First-principles data

[DFT-r2SCAN] N dopant at the O site of amorphous In-Zn-O with cation ratio In:Zn = 1:2, charge 0, with N bonded to Zn at 1.93 Å, In at 2.22 Å, In at 2.28 Å, In at 2.38 Å (remark: a learned potential made the glass): net charge on that N (Bader partitioning) = -1.21 e